monoclinic HfO2 in P21/c, Sn on Hf's site next to Y on Hf's site, charge +1, spin 1, about C1 symmetry, nucleus: O with 3 Hf at 2.05 to 2.21 Å, 2.59 Å from the atom with the most spin by PBEsol on HSE06 geometries => ¹⁷O isotropic hyperfine coupling constant -4.89 MHz, ¹⁷O anisotropic hfi parameter (A∥ − a)/2 -8.65 MHz, ¹⁷O NQCC -2.02 MHz, Voronoi spin population of the atom 0.115 electrons